Calculations on the H-N pair (H_{i}–N_{O}) in monoclinic HfO2 (on the O site with 3 Hf neighbours at a mean 2.08 Å, net spin 1 μB at charge +3 and 0 μB at charge +2, in a metastable form at charge +2) with DD-r²SCAN (remark: one charge is never the lowest (negative U); it has rearranged away from the named sites; the pair isn't bound at some charges; such values missed their lab check) yield a photon energy of vertical emission on electron capture at charge +3, if radiative of 2.78 eV and a vertical electron photoionization energy of the defect in charge state +2 of 5.89 eV.